clean Cu(111) surface, full inhibitor layer of pivalic acid (bound by tBuCOOH → C5H9O2* + ½ H2), in-plane cell area 1.48 nm², areal density of 3.4 molecules/nm²
functional: r2SCAN+rVV10
work function: 4.08 eV